When InGa3P4 [Amm2, no. 38] is calculated with DFT-LDA (remark: doubtful: it includes the strain energy of another functional's geometry), the formation energy referenced to the P42/mnm phases of GaP and InP is 21.52 meV/atom.